Q: What does r²SCAN+rVV10 give for HF on hydroxylated monoclinic HfO2(-111) with 2.3 terminal and 2.3 bridging OH per nm² (coverage 0.76 per nm², reacted: split into F (on Hf) and H (on O), 1 F-H bond opened) (remark: not checked against measurements; other products may be lower)?
A: The reactive chemisorption energy, gas-phase reference (negative = exothermic) is -1.87 eV.

Task: estimate the RPBE result for a single Ag adatom on Cu(100) (remark: the same calculation in r2SCAN+rVV10 missed its lab check on barriers).
Answer: surface migration energy by the hopping mechanism, easiest direction 0.342 eV